First-principles data

HSE06 hybrid DFT gives the (111) surface of V in Im-3m (12.0 Å film) a theoretical Eg of 0.00 eV. Experimentally, bulk V (Im-3m) has a band gap of 0 eV (a metal, no gap).

HISS gives a (1 1 0) slab of PtIn₅ in I4/mcm (7.0 Å film) a theoretical Eg of 0.00 eV.